Simulation summary

tetragonal FeNi3(100) slab (P4/nmm), film thickness 3.7 Å | SOGGA | magnetic moment per atom: 1.29 Bohr magnetons per atom
monoclinic AuFeSb4(010) slab (P2_1/c), film thickness 12.8 Å | DFT (LDA) | magnetic moment per atom: 0.05 Bohr magnetons per atom
tetragonal CoFe4Zr5 (P4/mmm) | DFT-PBEsol | magnetic moment per atom: 0.08 Bohr magnetons per atom
monoclinic F2MnO(010) slab (P2_1/c), film thickness 4.9 Å | DFT-PBEsol | magnetic moment per atom: 1.00 Bohr magnetons per atom
TaRu3Co2Al4 (Amm2), (010) surface, 4.2 Å film | DFT-HSE06 | magnetic moment per atom: 0.36 Bohr magnetons per atom
cubic MnRuSnTi(110) slab (F-43m), film thickness 4.3 Å | DFT (LDA) | magnetic moment per atom: 0.61 Bohr magnetons per atom
Mn2FeAl3 (P4/mmm) | PBEsol+SOC | magnetic moment per atom: 0.69 Bohr magnetons per atom
monoclinic Ge3Ni2O8(110) slab (C2/m), film thickness 4.9 Å | r²SCAN+rVV10 | magnetic moment per atom: 0.31 Bohr magnetons per atom
cubic GaRhTiV (F-43m) | r²SCAN+D3(BJ)-ATM | magnetic moment per atom: 0.75 Bohr magnetons per atom
tetragonal Cr4FeNb5(110) slab (P4/mmm), film thickness 4.3 Å | r²SCAN+rVV10 | magnetic moment per atom: 0.90 Bohr magnetons per atom
rhombohedral FeLaO3(11-20) slab (R-3c), film thickness 10.9 Å | DFT-HSE06 | magnetic moment per atom: 1.00 Bohr magnetons per atom
monoclinic Al2B4FeMn3 (Cm) | DFT-r2SCAN (remark: doubtful) | magnetic moment per atom: 0.30 Bohr magnetons per atom
monoclinic As2BaMnO8(100) slab (C2/m), film thickness 8.1 Å | PBEsol+U (remark: not the ground state) | magnetic moment per atom: 0.09 Bohr magnetons per atom
orthorhombic FeNi2(001) slab (Cmcm), film thickness 3.5 Å | HISS (remark: doubtful: the cells may be in different spin or electronic states, so their differences needn't come from the stated change) | magnetic moment per atom: 1.74 Bohr magnetons per atom
LaNi3Zn2, film, in (110) orientation,, about 12 Å thick, orientation given in the ordered crystal's axes, with cobalt in place of the outermost nickel | DFT-PBEsol | magnetic moment per atom: 0.10 Bohr magnetons per atom
CoPt2 (I41/amd), (001) surface, 22.9 Å film | DFT-PBEsol | magnetic moment per atom: 0.86 Bohr magnetons per atom